Calculated properties

Crystal  System  Functional  Remark  Average electrostatic potential at the atoms of layer 5 relative to those of layer 4 (layers numbered from the bottom) [mV]  Electron transfer into layer 5 from the underlying layer 4 [×10¹² cm⁻²]
5-layer stack of WS2 in AbA CaC BcB CbC BaB stacking  stacking order: bottom → top, anions: uppercase  r2SCAN+rVV10  not checked against measurements  -60.4  1.71